Calculated properties

[DFT (PBEsol)] Ag1 Cl6 Cu1 (R-3): single-crystal elastic constant C33 = 45.17 GPa, single-crystal elastic constant C44 = 9.79 GPa, Poisson's ratio (Voigt–Reuss–Hill average) = 0.366, aggregate compressional wave velocity V_P = 2.889 km s⁻¹, polycrystalline shear wave velocity = 1.329 km s⁻¹, Debye temperature (elastic) = 159.5 K
[HSE12s] In5AlN3P3 (P3m1): single-crystal elastic constant C33 = 198.8 GPa, single-crystal elastic constant C44 = 36.22 GPa, Poisson's ratio (Voigt–Reuss–Hill average) = 0.310, theoretical Vickers hardness (H_v, empirical model) = 6.592 GPa, aggregate compressional wave velocity V_P = 5.464 km s⁻¹, polycrystalline shear wave velocity = 2.865 km s⁻¹